DFT results

compound  space group  method  K0 [GPa]
MgZrF6  Fm-3m  PBEsol  80